At the RPBE//r2SCAN+rVV10 level, the reaction SiH2* → SiH* + H* (decomposition of an adsorbed fragment; the group's H moves to a surface Si atom that is bonded to its site) bridging neighbouring atoms of two dimers in one row (Si and Si) on otherwise clean Si(001)-2×1, strained by −1.5% in its plane (2.29 nm² cell) (remark: r2SCAN+rVV10 missed its lab check on barriers; a spin crossing wasn't calculated; a state with two lone dangling bonds may have a lower, spin-polarized form; its electronic state is in doubt) shows a reverse barrier of 0.71 eV.

According to RPBE//r2SCAN+rVV10, the ligand transfer F* + Sn(acac)2 → acac* + SnF(acac), which hands acac to a top La atom (originally bonded to 9 F) on (0001) facet of LaF₃ (1.33 nm² surface cell) (remark: r2SCAN+rVV10 missed its lab check on barriers; a higher saddle may lie on the way; a lower path may exist; the saddle covers only a later part of the step; the saddle covers only part of the step) has a reverse barrier (from the adsorbed products) of 0.22 eV.

According to rev-vdW-DF2//r2SCAN+rVV10, the reaction O-Hf(NEtMe)3* + AcOH → O-Hf(NEtMe)2(OAc)* + HNEtMe (co-reactant's ligand exchange; following O-H* + Hf(NEtMe)4 → O-Hf(NEtMe)3* + HNEtMe; the grafted Hf is bonded to one O and one OH of the surface) on alpha-cristobalite SiO₂ (101) surface, single silanol coverage 4.9 /nm² (1.63 nm² surface cell) (remark: r2SCAN+rVV10 missed its lab check on barriers; a higher saddle may lie on the way; other bonds change too; the saddle may be that of another motion) has a reverse barrier (from the adsorbed products) of 1.42 eV.

At the r2SCAN level, near-interfacial V_O in an amorphous Al₂O₃/InGaZn₄O₇ bilayer, both layers amorphous (2.6 Å into the amorphous InGaZn4O7 from interface 2, total charge +1, reaction: H in the O vacancy → the vacancy + H on a nearby anion) (remark: one path at one site in one model; the products have a lower arrangement; not checked against measurements) shows a reverse barrier of 0.48 eV and a reaction energy (final less initial state) of 1.16 eV.

At the r2SCAN level, a regular Si-O bond near the interface of HfO2/SiO2 on Si0.75Ge0.25(001) strained to Si (0.5 Å into the amorphous SiO2 from interface 1, the upper (001) face of Si0.75Ge0.25 against SiO2, total charge 0, reaction: Si-O + H2O → Si-OH + H-O) (remark: one path at one site in one model; the end differs between HSE06 and r2SCAN; not checked against measurements) shows a reverse barrier of 0.68 eV and a reaction energy (final less initial state) of 2.02 eV.

At the rev-vdW-DF2//r2SCAN+rVV10 level, the etch step *Ga + *OH + HF(g) + HF(g) → *Ga-F + HF(g) + H2O(g) (HF turning OH into H2O, with a second HF as the proton's relay) on GaN(101̄0) with each topmost Ga capped by one OH and each topmost N by one H (0.99 nm² surface cell) (remark: not checked against measurements; a higher saddle may lie on the way; the saddle covers only a later part of the step; the saddle covers only part of the step) shows a reverse barrier (from the adsorbed products) of 0.03 eV.

At the r2SCAN+rVV10 level, the etch step (*Ge)2SiCl2 + HCl(g) → (*Ge)SiCl3 + *GeH (HCl breaking the Si-Ge back bond; once the site has reacted with 1 HCl) on (2×1)-reconstructed Si₀.₅Ge₀.₅(100) surface with each dimer atom terminated by one chlorine atom (Si center, neighbors before reaction Cl (2.05 Å), Cl (2.07 Å), Ge (2.40 Å) and Ge (2.41 Å), scission of the 2.41 Å bond, 1.22 nm² cell) (remark: this method missed its lab check on barriers; includes the strain of a crowded layer; one random arrangement of the alloy; other bonds change too) shows a reverse barrier of 0.91 eV.

At the RPBE level, near-interfacial V_O in an amorphous HfO₂/InGa₃Zn₂O₈ bilayer, both layers amorphous (5.5 Å into the amorphous HfO2 from interface 2, total charge 0, reaction: the O vacancy + H2 → 2 H on its cations) (remark: one path at one site in one model; the H2 is bound to the site; may include a change elsewhere in the stack; more than one step, with one saddle converged; a lower spin state wasn't relaxed; not checked against measurements) shows a reverse barrier of 1.86 eV.

According to HSE06, a Si dangling bond bonded to two C atoms and one N atom near the interface between nitrided SiO2 and 4H-SiC(11-20) (0.6 Å into the 4H-SiC from interface 2, total charge 0, reaction: Si• + H2O → Si-OH + H) (remark: one path at one site in one model; the bonds that change differ from those named; an end point may not be fully relaxed; not checked against measurements) has a reverse barrier of 0.71 eV.

At the r2SCAN level, O vacancy near the amorphous SiO₂/amorphous InGaZnO₄ interface (model 2) (1.3 Å into the amorphous InGaZnO4 from interface 2, total charge +1, reaction: H in the O vacancy → the vacancy + H on a nearby anion) (remark: one path at one site in one model; the products have a lower arrangement; not checked against measurements) shows a reverse barrier of 0.61 eV and a reaction energy (final less initial state) of 0.50 eV.

According to rev-vdW-DF2//r2SCAN+rVV10, the etch step *Al + *OH + HBr(g) → *Al-Br + H2O(g) (HBr turning OH into H2O) on OH-covered amorphous Al₂O₃ (7.2 nm⁻²) (1.11 nm² surface cell) (remark: not checked against measurements; a higher saddle may lie on the way; a lower path may exist; one patch of a glass that a learned potential made; other bonds change too; the saddle covers only a later part of the step; the saddle covers only part of the step; the surface is metastable, as it has a lower form) has a reverse barrier (from the adsorbed products) of 0.19 eV.

According to LC-ωPBE, an N dangling bond (backed by two Si) near the interface of nitrided SiO2 on Si0.75Ge0.25(110) strained to Si (0.3 Å into the amorphous SiO2 from interface 2, total charge 0, reaction: N• + H2 → N-H + H) (remark: one path at one site in one model; the released atom ends up bonded, not free; not checked against measurements) has a reverse barrier of 1.70 eV.

According to HSE06-D3(BJ)//r2SCAN+rVV10, the etch step CH3F(g) → CH3 (on 1 Si) + F (on 1 Si) (CH3F breaking its C-F bond) on bare 4H-SiC(11-20) (1.07 nm² cell) (remark: not checked against measurements; a lower path may exist; a spin crossing wasn't calculated; its electronic state is in doubt) has a reverse barrier of 3.25 eV.

According to HISS, an O vacancy defect near the interface of an amorphous Al₂O₃ film with a β-Ga₂O₃(2̄01) substrate (1.1 Å into the amorphous Al2O3 from interface 1, total charge +2, reaction: H in the O vacancy + H on a nearby anion → the vacancy + H2) (remark: one path at one site in one model; the products have a lower arrangement; not checked against measurements) has a reverse barrier of 0.26 eV.

At the r2SCAN+rVV10 level, the etch step (*Ge)3GeCl + H(g) → (*Ge)2GeHCl + *Ge• (H• breaking the Ge-Ge back bond) on Ge(111) whose top-layer Ge atoms each carry one Cl (1.25 nm² surface cell) (remark: this method missed its lab check on barriers; its electronic state is in doubt; semilocal DFT tends to lower or remove radicals' barriers; the saddle may be that of another motion) shows a reverse barrier of 0.79 eV.

At the HISS level, near-interfacial V_O in an amorphous HfO₂/SiO₂ bilayer, both layers amorphous (5.5 Å into the amorphous HfO2 from interface 1, total charge +1, reaction: H in the O vacancy → the vacancy + H on a nearby anion) (remark: one path at one site in one model; the products have a lower arrangement; not checked against measurements) shows a reverse barrier of 0.20 eV and a reaction energy (final less initial state) of 2.87 eV.

According to rev-vdW-DF2//r2SCAN+rVV10, the etch step *Hf + *OH + HBr(g) → *Hf-Br + H2O(g) (HBr turning OH into H2O; once the site has reacted with 1 HBr) on clean m-HfO₂(001) (1.06 nm² surface cell) (remark: not checked against measurements; a higher saddle may lie on the way; a lower path may exist; the reference surface relaxed to a lower form; the saddle covers only a later part of the step; the saddle covers only part of the step; the surface is metastable, as it has a lower form) has a reverse barrier (from the adsorbed products) of 0.32 eV.

According to HISS, regular silicon-silicon bond near the interface of SiO₂ on Si(001) (0.2 Å into the amorphous SiO2 from interface 2, total charge +1, reaction: Si-H-Si → Si-Si + H on a nearby anion) (remark: one path at one site in one model; the products have a lower arrangement; not checked against measurements) has a reverse barrier of 1.42 eV and a reaction energy (final less initial state) of 0.38 eV.

At the HISS level, dangling bond on a silicon atom with two nitrogen and one oxygen nearest neighbors, in the vicinity of the Si₂N₂O/Si(001) interface (3.5 Å into the amorphous Si2N2O from interface 1, total charge +1, reaction: among the atoms of Si-H + H on an anion, a step that breaks O-H and forms H-H) (remark: one path at one site in one model; a more direct path may be much lower; the H2 is bound to the site; the end is hardly a minimum; not checked against measurements) shows a reverse barrier of 0.01 eV.

At the r2SCAN+rVV10 level, a Ga dangling bond back-bonded to three N atoms near the SiO₂/GaN(11̄00) interface (0.7 Å into the GaN from interface 2, total charge 0, reaction: Ga• + H2 → Ga-H + H) (remark: one path at one site in one model; a doubtful saddle; no saddle lies above both ends; the end was held apart, and is no minimum; not checked against measurements) shows a reverse barrier of 0.00 eV.

At the r2SCAN+rVV10 level, the reaction In (second layer) + Si (top layer) → In (top layer) + Si (second layer) (direct exchange between the top two layers; the two bonded atoms swap places directly, with no adatom or vacancy to help) on biaxially strained (−1.5%) clean Si(001)-(2×1) (2.29 nm² surface cell) (remark: not checked against measurements; its electronic state is in doubt; the surface rearranged as it relaxed) shows a reverse barrier of 1.57 eV.

At the HISS level, a Si₂Ge≡Ge• centre near the SiO₂/relaxed Si₀.₂₅Ge₀.₇₅(001) interface (1.4 Å into the Si0.25Ge0.75 from interface 1, total charge +1, reaction: Ge-H + H on an anion → bare Ge + H2) (remark: one path at one site in one model; the same calculation in HSE06 missed its lab check) shows a reverse barrier of 0.45 eV.

According to HSE06-D3(BJ)//r2SCAN+rVV10, the etch step NF3(g) → F (on 1 Ti) + NF2 (on 1 Ti), where the NF2 is held only through its F, with no bond from its N to the surface (NF3 breaking its N-F bond) on bare (001) face of tetragonal-phase SrTiO₃, terminated by a TiO₂ plane (1.21 nm² surface cell) (remark: not checked against measurements; a far lower form of the product probably exists; its electronic state is in doubt) has a reverse barrier of 0.80 eV.

According to r2SCAN+rVV10, the etch step (*N)2(*NH)Si(NH2) + HF(g) + HF(g) → (*N)2(*NH)SiF + HF(g) + NH3(g) (HF replacing NH2, with a second HF as the proton's relay) on (0001) surface of β-Si₃N₄ with 6.0 NH₂ nm⁻² and 6.0 NH nm⁻² (1.50 nm² surface cell) (remark: this method missed its lab check on barriers; a higher saddle may lie on the way; the saddle covers only a later part of the step; the saddle covers only part of the step) has a reverse barrier (from the adsorbed products) of 1.33 eV.

According to HSE06-D3(BJ)//r2SCAN+rVV10, the etch step CHF3(g) → CF2 (near the surface, with no covalent bond to it) + F (on 1 Ti) + H (on 1 O) (CHF3 breaking its C-F bond) on bare anatase TiO2(001) (1.28 nm² cell) (remark: not checked against measurements; a higher saddle may lie on the way; the saddle covers only a later part of the step; the saddle covers only part of the step) has a reverse barrier of 0.22 eV.

According to r2SCAN, a Si_3≡Si• defect near the interface of the HfO₂/SiO₂/Si(001) stack (0.6 Å into the Si from interface 4, the lower (001) face of Si against SiO2, total charge 0, reaction: Si• + NH3 → Si-NH2 + H) (remark: one path at one site in one model; the released atom ends up bonded, not free; the bonds that change differ from those named; the products have a lower arrangement; not checked against measurements) has a reverse barrier of 0.32 eV and a reaction energy (final less initial state) of 1.02 eV.

According to r2SCAN, near-interfacial V_O in an amorphous Al₂O₃/InGa₃Zn₂O₈ bilayer, both layers amorphous (1.7 Å into the amorphous InGa3Zn2O8 from interface 2, total charge +1, reaction: H in the O vacancy → the vacancy + H on a nearby anion) (remark: one path at one site in one model; an end point may not be fully relaxed; the path dips below its end; not checked against measurements) has a reverse barrier of 1.46 eV and a reaction energy (final less initial state) of 0.23 eV.

At the RPBE level, near-interfacial V_O in an amorphous HfO₂/InGaZn₄O₇ bilayer, both layers amorphous (0.8 Å into the amorphous HfO2 from interface 2, total charge 0, reaction: the O vacancy + H2 → 2 H on its cations) (remark: one path at one site in one model; not checked against measurements) shows a reverse barrier of 0.37 eV.

According to RPBE//r2SCAN+rVV10, the etch step *MoO2 + *Cl → MoO2Cl(g) (the Mo is an adatom, and takes Cl from the terrace) on Mo(110) with 5.4×10¹⁴ Cl/cm² on its terrace (1.12 nm² surface cell) (remark: not checked against measurements; a lower path may exist; the product is barely a minimum) has a reverse barrier (from the adsorbed products) of 0.07 eV.

At the r2SCAN level, an O vacancy near the interface of Al2O3 on cation-terminated In0.5Ga0.5As(001) (0.1 Å into the In0.5Ga0.5As from interface 1, the upper cation-terminated (001) face of In0.5Ga0.5As against Al2O3, total charge +2, reaction: H in the O vacancy + H on a nearby anion → the vacancy + H2) (remark: one path at one site in one model; the products have a lower arrangement; not checked against measurements) shows a reverse barrier of 0.12 eV and a reaction energy (final less initial state) of 1.24 eV.